Calculated properties

| compound | symmetry | system | method | remark | result |
|---|---|---|---|---|---|
| hydroxylated β-Ga<sub>2</sub>O<sub>3</sub>(010) surface with 5.8 terminal and 5.8 bridging OH groups per nm² | - | N atom (in C9H17N2Zr; bonded to 2 C and Zr) of the adsorbed product of the step O-H* + ZrCp(NMe2)3 → O-Zr(C5H5)(NMe2)2* + HNMe2, coverage 0.73 per nm² | PBEsol ΔSCF on r2SCAN+rVV10 geometries | not checked against measurements; the product may have lower forms | N 1s core-level binding-energy shift relative to N bonded to 2 C and Zr in gaseous ZrCp(NMe2)3, averaged over 3 such atoms -0.36 eV |
| uncovered (100) face of copper | - | N atom (in C2H6N; bonded to 2 C, and to 2 Cu of the surface) of the adsorbed product of the step Ti(NMe2)4 → Ti(NMe2)3* + NMe2*, coverage 0.99 per nm² | RPBE ΔSCF on r2SCAN+rVV10 geometries | not checked against measurements; the product may have lower forms | N 1s BE shift vs. N bonded to 2 C and Ti in Ti(NMe2)4(g) (adsorbate-free surface WF added) -0.51 eV |
| pristine MgO (100) facet | - | N atom (bonded to 2 C and Zr, and to Mg of the surface; one of 3 alike) of intact adsorbed ZrCp(NMe2)3, coverage 0.71 per nm² | r2SCAN ΔSCF on r2SCAN+rVV10 geometries | not checked against measurements; a bond of the surface opens | N 1s core-level binding-energy shift relative to N bonded to 2 C and Zr in gaseous ZrCp(NMe2)3, averaged over 3 such atoms -0.46 eV; initial-state part of the N 1s shift (relative to N bonded to 2 C and Zr in gaseous ZrCp(NMe2)3, a mean over 3 such atoms) 0.29 eV; final-state (screening) part of the N 1s shift (relative to N bonded to 2 C and Zr in gaseous ZrCp(NMe2)3, a mean over 3 such atoms) -0.75 eV |
| ZrSiO4 | I41/amd | N on O's site next to a vacancy of O, charge +3, atom: N with 1 O at 1.56 Å, 1 Si at 1.81 Å and 2 Zr at 2.25 to 2.38 Å, part of the defect | HSE06 ΔSCF on r2SCAN geometries | such values missed their lab check | N 1s core-level shift with respect to N_O in the -1 charge state 5.30 eV |
| amorphous SiO2 with 4.1 OH per nm² | - | N atom (in a molecule with no bond to the surface; bonded to 2 C and Ta; one of 4 alike) of intact adsorbed Ta(NMe2)5, coverage 0.69 per nm² | HSE06 ΔSCF on r2SCAN+rVV10 geometries | not checked against measurements; one small patch, and a learned potential made the glass; the surface is metastable, as it has a lower form; at best metastable, as a reacted form is lower | nitrogen 1s core-level binding-energy shift relative to N bonded to 2 C and Ta in gaseous Ta[N(CH3)2]5, mean of 4 atoms of this kind -0.05 eV |
| aluminum nitride (AlN) | - | gallium–germanium defect pair (Ga<sub>Al</sub>–Ge<sub>Al</sub>), charge -1, atom: N with 2 Al at 1.85 to 1.87 Å, 1 Ga at 1.94 Å and 1 Ge at 2.01 Å, 1.9 Å from the defect | PBEsol ΔSCF on r2SCAN geometries | such values missed their lab check | N 1s XPS chemical shift relative to the defect-free host -0.57 eV |
| HZO (HfZrO<sub>4</sub>) | Pc | nitrogen–tungsten defect pair (N<sub>O</sub>–W<sub>Hf</sub>), polar orthorhombic phase, Hf and Zr in alternate (001) planes, charge +3, on the O site with 2 Hf at 2.04 to 2.13 Å and 1 Zr at 2.17 Å, atom: N with 1 O at 1.47 Å, 1 W at 1.86 Å and 1 Zr at 2.31 Å, part of the defect | PBEsol ΔSCF on r2SCAN geometries | such values missed their lab check | N 1s core-level shift with respect to N_O in the -1 charge state 3.85 eV |
| pristine GaAs (110) facet | - | N atom (bonded to 3 H, and to Ga of the surface) of intact adsorbed NH3, coverage 0.74 per nm² | PBEsol ΔSCF on r2SCAN+rVV10 geometries | not checked against measurements | nitrogen 1s core-electron binding energy shift (ΔCEBE) from N bonded to 3 H in gaseous NH<sub>3</sub> -0.26 eV |
| bare Ge(100), with buckled dimers (p(2×2)) | - | N atom (bonded to 2 C and Si) of intact adsorbed SiH3(NiPr2), coverage 0.78 per nm² | PBEsol ΔSCF on r2SCAN+rVV10 geometries | not checked against measurements | N 1s XPS chemical shift vs. the N atom bonded to 2 C and Si in the free SiH<sub>3</sub>(NiPr<sub>2</sub>) molecule -0.30 eV |
| bare β-Si3N4(0001) | - | N atom (in C11H22HfN3; bonded to 2 C and Hf) of reacted HfCp(NMe2)3 (split into C11H22HfN3 (on N and Si) and H (on N)), coverage 0.67 per nm² | PBEsol ΔSCF on r2SCAN+rVV10 geometries | not checked against measurements; the surface is metastable, as it has a lower form; other products may be lower | nitrogen 1s core-electron binding-energy shift relative to N bonded to 2 C and Hf in gaseous HfCp(NMe2)3, averaged over 3 such atoms 1.04 eV |
| TiN(001)/monoclinic HfO<sub>2</sub>(010)/TiN(001) capacitor | - | N atom (bonded to 5 Ti at 2.06 to 2.15 Å; 2.5 Å from the defect's centre; 2.1 Å into the electrode from the electrode's outer plane) at Al on Ti's site (0.4 Å outside the electrode's outer plane) in a stack | r2SCAN ΔSCF | atoms' shifts narrowly missed their lab check; one small model of the interface; the stack has a lower, rebuilt form | N 1s core-level shift (CLS) referenced to the same atom in the defect-free cell -0.31 eV |
| hydroxylated bixbyite In2O3(111), with 3.4 bridging OH per nm² | - | N atom (in C6H18N3Sn; bonded to 2 C and Sn, and to In of the surface; one of 2 alike) of the adsorbed product of the step O-H* + Sn(NMe2)4 → O-Sn(NMe2)3* + HNMe2, coverage 0.56 per nm² | HSE06 ΔSCF on r2SCAN+rVV10 geometries | not checked against measurements; the product may have lower forms | N 1s binding energy shift with respect to N bound to 2 C and one Sn in gas-phase TDMASn -0.21 eV |
| Al<sub>0.25</sub>Ga<sub>0.75</sub>N with Si<sub>3</sub>N<sub>4</sub> films on its polar faces | - | N atom (bonded to 1 H at 1.02 Å and 2 Si at 1.75 to 1.81 Å; 2.7 Å from the defect's centre; 2.2 Å into the amorphous Si3N4 from the interface at the N face (000-1) of Al0.25Ga0.75N) at an N vacancy (charge -1; 3.7 Å into the amorphous Si3N4 from the interface at the N face (000-1) of Al0.25Ga0.75N) in a stack | r2SCAN ΔSCF on HSE06 geometries | atoms' shifts narrowly missed their lab check; one small model of the interface | N 1s core-level shift (CLS) referenced to the same atom in the defect-free cell -0.27 eV |
| Al<sub>2</sub>O<sub>3</sub>-on-GaN heterostructure with (0001) substrate orientation | - | N atom (bonded to 3 Ga at 1.84 to 1.87 Å; 2.0 Å from the defect's centre; 4.2 Å into the GaN from the interface at the Ga face (0001) of GaN) at a Ga vacancy (charge +2; spin moment 1 μB; 3.4 Å into the GaN from the interface at the Ga face (0001) of GaN) in a stack | r2SCAN ΔSCF on HSE06 geometries | atoms' shifts narrowly missed their lab check; one small model of the interface; the glass has partly ordered; the mean of any spin-split line; includes a wider rearrangement of the stack; atoms move off their sites; not converged with the cell's size | N 1s core-level shift (CLS) referenced to the same atom in the defect-free cell -1.24 eV |
| bare W(110) | - | N atom (bonded to 2 C and Hf) of intact adsorbed Hf(NEtMe)4, coverage 0.67 per nm² | RPBE ΔSCF on r2SCAN+rVV10 geometries | not checked against measurements; the hole is probably overscreened in this small cell; a charge-transfer final state, so the main line may lie higher | core-level N 1s binding-energy shift (relative to N bonded to 2 C and Hf in gaseous Hf(NEtMe)4, after adding the adsorbate-free surface's work function) 0.09 eV |
| 4H-silicon carbide | - | nitrogen–nitrogen defect pair (N<sub>i</sub>–N<sub>i</sub>), 4H polytype, charge -2, on the C site with 4 Si at 1.88 to 1.90 Å, atom: N with 1 C at 1.44 Å and 2 Si at 1.67 to 1.75 Å, part of the defect | PBEsol ΔSCF on r2SCAN geometries | such values missed their lab check | N 1s core-level shift with respect to N_C in the +1 charge state -3.22 eV |
| bare Al(111) | - | N atom (in C6H14N; bonded to 2 C, and to Al of the surface) of the adsorbed product of the step SiH3(NiPr2) → SiH3* + NiPr2*, coverage 0.91 per nm² | PBEsol ΔSCF on r2SCAN+rVV10 geometries | not checked against measurements; the product may have lower forms | N 1s CLS (reference: N bonded to 2 C and Si in SiH<sub>3</sub>(NiPr<sub>2</sub>) gas, WF of the adsorbate-free surface added) -2.44 eV |
| Al<sub>0.25</sub>Ga<sub>0.75</sub>N with SiO<sub>2</sub> films on its polar faces | - | N atom (bonded to 1 Al at 1.79 Å and 3 Ga at 1.88 to 2.24 Å; 2.2 Å from the defect's centre; 1.5 Å into the Al0.25Ga0.75N from the interface at the metal face (0001) of Al0.25Ga0.75N) at a Ga dangling bond (backed by three N) (charge -1; 0.2 Å into the Al0.25Ga0.75N from the interface at the metal face (0001) of Al0.25Ga0.75N) in a stack | HSE06 ΔSCF | atoms' shifts narrowly missed their lab check; one small model of the interface | N 1s XPS peak shift towards higher binding energy from the mean peak position inside defect-free Al<sub>0.25</sub>Ga<sub>0.75</sub>N -1.48 eV |
| uncovered (111) face of platinum | - | N atom (in C6H18N3Si; bonded to 2 C and Si, and to Pt of the surface; one of 2 alike) of reacted SiH(NMe2)3 (split into C6H18N3Si (on Pt) and H (on Pt)), coverage 0.94 per nm² | PBEsol ΔSCF on r2SCAN+rVV10 geometries | not checked against measurements; other products may be lower | E<sub>B</sub>(N 1s) + Φ(adsorbate-free surface) − E<sub>B</sub>(N 1s, N bonded to 2 C and Si in gas-phase SiH(NMe2)3) 1.05 eV |
| SiO<sub>2</sub> with an underlying Si<sub>3</sub>N<sub>4</sub> layer | - | N atom (bonded to 3 Si at 1.77 to 1.81 Å; 4.6 Å from the defect's centre; 5.2 Å into the amorphous Si3N4 from the other interface) at an N vacancy (charge 0; spin moment 1 μB; 6.2 Å into the amorphous Si3N4 from the interface) in a stack | PBEsol ΔSCF on HSE06 geometries | atoms' shifts narrowly missed their lab check; one small model of the interface; the mean of any spin-split line | N 1s XPS peak shift toward higher binding energy from the average position inside the amorphous Si<sub>3</sub>N<sub>4</sub> before the defect is introduced 0.46 eV |
| bare Ru(0001) | - | N atom (bonded to 2 C and Zr, and to Ru of the surface; one of 2 alike) of intact adsorbed ZrCp(NMe2)3, coverage 0.99 per nm² | r2SCAN ΔSCF on r2SCAN+rVV10 geometries | not checked against measurements; partly dissociated, with a bond stretched by over 18% | core-level N 1s binding-energy shift (relative to N bonded to 2 C and Zr in gaseous ZrCp(NMe2)3, a mean over 3 such atoms, after adding the adsorbate-free surface's work function) 0.87 eV; initial-state part of the N 1s shift (relative to N bonded to 2 C and Zr in gaseous ZrCp(NMe2)3, a mean over 3 such atoms, after adding the adsorbate-free surface's work function) 3.01 eV; final-state (screening) part of the N 1s shift (relative to N bonded to 2 C and Zr in gaseous ZrCp(NMe2)3, a mean over 3 such atoms, after adding the adsorbate-free surface's work function) -2.14 eV |
| p(2×2)-O/Ir(111) (0.25 ML, fcc hollow) | - | N atom (bonded to 2 C and Zr; N-C 1.45 Å, N-Zr 2.11 Å) of intact adsorbed ZrCp(NMe2)3, coverage 0.98 per nm² | r2SCAN ΔSCF on r2SCAN+rVV10 geometries | not checked against measurements; the hole is probably overscreened in this small cell; a charge-transfer final state, so the main line may lie higher | core-level N 1s binding-energy shift (relative to N bonded to 2 C and Zr in gaseous ZrCp(NMe2)3, a mean over 3 such atoms, after adding the adsorbate-free surface's work function) 0.15 eV; final-state (screening) part of the N 1s shift (relative to N bonded to 2 C and Zr in gaseous ZrCp(NMe2)3, a mean over 3 such atoms, after adding the adsorbate-free surface's work function) -1.41 eV |
| nitrided SiO<sub>2</sub> on Si<sub>0.75</sub>Ge<sub>0.25</sub>(110) pseudomorphically strained to Si | - | N atom (bonded to 3 Si at 1.72 to 1.75 Å; 0.0 Å from the defect's centre; 0.2 Å into the Si0.75Ge0.25 from the interface) at an N dangling bond (backed by two Si) (charge 0; spin moment 1 μB; 0.2 Å into the Si0.75Ge0.25 from the interface) in a stack | r2SCAN ΔSCF on HSE06 geometries | atoms' shifts narrowly missed their lab check; one small model of the interface; the mean of any spin-split line; the defect has rebonded away from its first site | N 1s core-level shift (CLS) referenced to the same atom in the defect-free cell 0.03 eV |
| Si3N4 on the polar faces of GaN | - | N atom (bonded to 1 H at 1.01 Å and 3 Ga at 1.95 to 1.97 Å; bonded to the added H; 6.2 Å into the GaN from the interface at the N face (000-1) of GaN) at interstitial H (charge +1; 5.2 Å into the GaN from the interface at the N face (000-1) of GaN) in a stack | r2SCAN ΔSCF on HSE06 geometries | atoms' shifts narrowly missed their lab check; one small model of the interface | N 1s XPS peak shift towards higher binding energy from the mean peak position inside defect-free GaN 1.35 eV |
| hydroxylated monoclinic ZrO2(-111), with 4.5 bridging OH per nm² | - | N atom (bonded to 2 C and Zr; one of 2 alike) of intact adsorbed Zr(NEtMe)4, coverage 0.75 per nm² | HSE06 ΔSCF on r2SCAN+rVV10 geometries | not checked against measurements; a bond of the surface opens | N 1s binding energy shift relative to N bonded to 2 C and Zr in gas-phase TEMAZ -0.53 eV |
| bare Rh(111) | - | N atom (bonded to 2 C and Hf, and to Rh of the surface; one of 2 alike) of intact adsorbed HfCp(NMe2)3, coverage 1.01 per nm² | r2SCAN ΔSCF on r2SCAN+rVV10 geometries | not checked against measurements; partly dissociated, with a bond stretched by over 18% | core-level N 1s binding-energy shift (relative to N bonded to 2 C and Hf in gaseous HfCp(NMe2)3, a mean over 3 such atoms, after adding the adsorbate-free surface's work function) 0.90 eV; initial-state part of the N 1s shift (relative to N bonded to 2 C and Hf in gaseous HfCp(NMe2)3, a mean over 3 such atoms, after adding the adsorbate-free surface's work function) 3.17 eV; final-state (screening) part of the N 1s shift (relative to N bonded to 2 C and Hf in gaseous HfCp(NMe2)3, a mean over 3 such atoms, after adding the adsorbate-free surface's work function) -2.27 eV |
| clean a-Al<sub>2</sub>O<sub>3</sub> slab | - | N atom (bonded to 2 H and C, and to Al of the surface) of intact adsorbed aniline, coverage 0.90 per nm² | PBEsol ΔSCF on r2SCAN+rVV10 geometries | not checked against measurements; one small patch, and a learned potential made the glass | N 1s binding energy shift relative to N bonded to 2 H and C in gas-phase aniline 1.87 eV |
| gallium(III) nitride (GaN) | - | germanium–indium defect pair (Ge<sub>Ga</sub>–In<sub>Ga</sub>), charge +1, atom: N with 1 Ge at 1.86 Å, 2 Ga at 1.97 to 1.98 Å and 1 In at 2.14 Å, 1.9 Å from the defect | HSE06 ΔSCF on r2SCAN geometries | such values missed their lab check | N 1s XPS chemical shift relative to the defect-free host 0.81 eV |
| gaseous 1,2,4-triazole | - | N atom (bonded to 2 C), isolated molecule | CCSD(T) with a fixed core hole on r2SCAN+rVV10 geometries | - | nitrogen 1s core-electron binding energy shift (ΔCEBE) from N bonded to 3 H in gaseous NH<sub>3</sub> -0.48 eV |
| fluorinated wurtzite ZnO(10-10), with 11.9 F per nm² | - | N atom (bonded to 2 C and Si, and to Zn of the surface) of intact adsorbed SiMe3(NMe2), coverage 0.75 per nm² | HSE06 ΔSCF on r2SCAN+rVV10 geometries | not checked against measurements; the surface is metastable, as it has a lower form; a bond of the surface opens | N 1s binding energy shift vs. N bound to 2 C and Si in gas-phase DMATMS 2.48 eV |
| Si(001) with an overlayer of Si<sub>3</sub>N<sub>4</sub> | - | N atom (bonded to 3 Si at 1.66 to 1.83 Å; 3.4 Å from the defect's centre; 2.5 Å into the amorphous Si3N4 from the interface) at an N vacancy (charge +1; 3.2 Å into the amorphous Si3N4 from the interface) in a stack | PBEsol ΔSCF on HSE06 geometries | atoms' shifts narrowly missed their lab check; one small model of the interface; a final state kept from drawing electrons into an empty level | N 1s core-level shift (CLS) referenced to the same atom in the defect-free cell 0.90 eV; N 1s initial-state shift referenced to the same atom without the defect 0.91 eV; final-state (screening) contribution to the N 1s binding energy shift relative to the same atom in the defect-free structure -0.01 eV |
| monoclinic hafnia | - | nitrogen–zirconium defect pair (N<sub>O</sub>–Zr<sub>Hf</sub>), charge -1, on the O site with 4 Hf at 2.14 to 2.25 Å, atom: N with 3 Hf at 2.10 to 2.16 Å, 1 Zr at 2.17 Å and 4 O at 2.58 to 2.70 Å, part of the defect | PBEsol ΔSCF on r2SCAN geometries | such values missed their lab check | N 1s core-level shift with respect to N_O in the -1 charge state 0.01 eV |